Task: estimate the r²SCANh result for BaHfPb2O6 (#99).
Answer: computed band gap 1.5 eV

Task: estimate the HSE06 hybrid DFT result for Y5AgSe8 (#82).
Answer: computed band gap 2.3 eV

Task: estimate the PBEsol0 result for C16H11BrO (#1).
Answer: computed band gap 3.8 eV

Task: estimate the HSE06 hybrid DFT result for FeNi7 (#187).
Answer: computed band gap 0.0 eV

Task: estimate the LDA+SOC result for TiRuPtCu (#47) (external pressure of 6 GPa).
Answer: computed band gap 0.0 eV

Task: estimate the r2SCAN meta-GGA result for SrTl2MoWO8 (#160).
Answer: computed band gap 4.0 eV

Q: What does r²SCAN+D3(BJ) give for BaAs (P-6m2) (on the lattice of BaSb)?
A: The computed band gap is 0.3 eV.

Task: estimate the r2SCAN meta-GGA result for Fe3PtPdNi7 (#47) (sheared by +1.8% between the [010] and [001] axes).
Answer: computed band gap 0.0 eV